Calculated properties

## CaPd4Ga2Al [R-3m, No. 166]
r2SCAN results
real part of the dielectric function at 633 nm: -8.5
imaginary part of the dielectric function at 633 nm: 10

## AcCdPO [P4/nmm, No. 129]
r²SCAN shifted to the HSE06 gap results
ordinary refractive index at 589 nm: 3.31
index of refraction for c-polarized light (589 nm): 3.00

## ZrCoBN [P4/nmm, No. 129]
r2SCAN results
absolute value of the nuclear quadrupole coupling constant of cobalt: 52.5 MHz
max. NQR freq. (Co): 11.2 MHz
main component V_zz of the EFG tensor at B: -0.41 ×10²¹ V/m²
electric field gradient asymmetry η at the boron nucleus: 0.00
absolute value of the nuclear quadrupole coupling constant of boron: 0.404 MHz
max. NQR freq. (B): 0.202 MHz

## Zr3RuGa3Ge2 [P-62m]
r2SCAN results
reflectivity at 450 nm: 48 %
reflectivity at 550 nm: 48 %
reflectivity at 633 nm: 51 %
reflectivity at 650 nm: 53 %

## Rb3Bi(AsO4)2 [P-3m1]
r2SCAN results
shortest As–O distance: 1.65 angstrom
shortest Bi–O distance: 2.33 angstrom
shortest Rb–O distance: 2.68 angstrom

## BaAgZn [P-6m2, No. 187]
r2SCAN results
interband contribution to ε_2 at 3 eV: 3.1
interband contribution to ε_2 at 5 eV: 3.5

## Sc4GaBiO [Cmcm, No. 63]
r2SCAN results
mean Bader effective charge Q_B of Sc: 1.44 e
mean Bader effective charge Q_B of Ga: -2.27 e
mean Bader effective charge Q_B of Bi: -1.95 e
mean Bader effective charge Q_B of O: -1.53 e

## MnPd4Pt4 [I4/mmm, No. 139]
r2SCAN results
ρλ along the worst axis: 8.30 ×10⁻¹⁶ Ω m²
charge-current spin polarization P_j: 18 %